Task: estimate the HSE06 hybrid DFT result for the HgTiN2(11-20) surface in P3m1, #156 (5.1 Å film).
Answer: theoretical smallest direct gap 2.557 eV